Calculated properties

With r²SCAN, we obtain for I on As's site in cubic BAs [F-43m] a distance from the I atom to its nearest neighbour, B (charge +1) of 2.29 Å and a displacement of the I atom from the lattice site (charge +1) of 0.07 Å.